[r2SCAN+rVV10] HgAlS₂ (space group Amm2): formation enthalpy = -0.82 eV/atom
[r2SCAN meta-GGA] BaPdCd (space group P6₃/mmc): formation enthalpy = -0.53 eV/atom